rhombohedral rhenium silver chloride ReAg2Cl6 (space group R-3, No. 148), isolated sheet, 2-layer-thick film | r2SCAN | magnetic moment: 0.3 μB/atom
orthorhombic BrCl3Cr4Mg4P4 (space group Imm2, No. 44) | PBEsol | magnetic moment: 1.0 μB/atom
monoclinic NbO8TaTiV (space group Pm, No. 6) | PBEsol | magnetic moment: 0.2 μB/atom
RuCo3Ni2 (space group Pmmm), (110) surface, 6.1 Å film | r2SCAN | magnetic moment: 1.4 μB/atom
orthorhombic tantalum titanium oxide TaTiO4 (space group Cmmm, No. 65), (010) face, 6.8 Å thin film | vdW-DF-C09 | magnetic moment: 0.2 μB/atom
L10 FeNi (space group P4/mmm, No. 123), (110) face, 3.5 Å thin film | r2SCAN | magnetic moment: 1.9 μB/atom
trigonal Co-Al compound Co2Al (space group P-3m1, No. 164), (11-20) face, 5.9 Å thin film | r2SCAN | magnetic moment: 0.9 μB/atom
FeCo2, (001) film, about 8 Å thick ({0001} on the underlying hexagonal axes), with Ru for the outermost Fe | r2SCAN | magnetic moment: 1.7 μB/atom
Ni3Fe (space group Pmmn), (100) surface, 8.0 Å film | PW91 | magnetic moment: 1.2 μB/atom
hcp Co (space group P63/mmc), (0001) surface, 17.8 Å film | PBEsol | magnetic moment: 1.6 μB/atom
LaMnSi2 (space group Cmcm), (001) surface, 6.0 Å film | PBE | magnetic moment: 0.6 μB/atom
RuFe2Ni (space group P4/mmm), (110) surface, 4.2 Å film | PBE | magnetic moment: 2.0 μB/atom
tetragonal Fe-Co-Pd compound Fe5Co2Pd3 (space group P4/mmm, No. 123) | PW91 | magnetic moment: 1.9 μB/atom
cubic manganese disulfide (MnS2) (space group Fd-3m, No. 227) | LDA | magnetic moment: 1.0 μB/atom
monoclinic iron cobalt boride FeCoB2 (space group P2_1/m, No. 11), (010) face, 9.0 Å thin film | PBE | magnetic moment: 0.3 μB/atom
orthorhombic Co-Fe compound CoFe (space group Cmmm, No. 65) | WC | magnetic moment: 2.1 μB/atom [expt.: CoFe (CuZn type, Pm-3m): saturation moment per atom = 2.35 μB (0 K, ordered state)]
tetragonal V-Mn-Fe compound V2MnFe (space group P4/mmm, No. 123), (110) face, 8.0 Å thin film | BLYP | magnetic moment: 0.1 μB/atom
tetragonal praseodymium yttrium hydride PrYH6 (space group P4/mmm, No. 123) | PBEsol | magnetic moment: 0.3 μB/atom
monoclinic hafnium vanadium sulfide HfVS4 (space group C2/m, No. 12) | PBE | magnetic moment: 0.2 μB/atom
tetragonal lithium chromium fluoride Li2CrF6 (space group P4_2/mnm, No. 136) | PBE+U | magnetic moment: 0.2 μB/atom
trigonal nickel metaphosphate (NiP2O6) (space group P-31m, No. 162), (11-20) face, 9.0 Å thin film | r2SCAN (remark: not the ground state) | magnetic moment: 0.2 μB/atom
orthorhombic Fe-W-Co-Ni compound FeWCoNi (space group Cmme, No. 67) | LAK | magnetic moment: 0.6 μB/atom
cubic manganese selenide (MnSe) (space group Fm-3m, No. 225) | PBE (remark: not the ground state) | magnetic moment: 2.3 μB/atom
CdMnS2 (space group R3m), (11-20) surface, 6.1 Å film | HSE06 (remark: not the ground state) | magnetic moment: 1.2 μB/atom